DFT results

La₄Bi₂SbSe (P2/m, No. 10); r2SCAN+rVV10; mean interband ε2 from 800 to 2500 nm 2.1
Eu-Y-Cu-Al compound EuY₂Cu₂Al₇ (R3̄m, No. 166); r2SCAN; mean Bader basin volume (Eu) 19.6 Å³; mean Bader basin volume (Y) 17.0 Å³; mean Bader basin volume (Cu) 21.3 Å³; mean Bader basin volume (Al) 18.3 Å³